Computed values

Crystal; System; Functional; Remark; Quadrupole coupling C_Q of ¹⁷O [MHz]; Field-gradient asymmetry η
amorphous InGaZnO4 (a-InGaZnO4); "O atom (bonded to 2 In, 1 Ga and 1 Zn; 3.11 Å from the defect) at an O vacancy holding one H (charge +1; as H on metal; the missing O was bonded to 1 Ga and 3 Zn; nearest metals Zn at 1.8 Å, Zn at 1.9 Å, Zn at 2.6 Å, Ga at 3.0 Å and In at 3.4 Å)"; r2SCAN meta-GGA; "such values missed their lab check; a learned potential made the glass"; -2.99; 0.55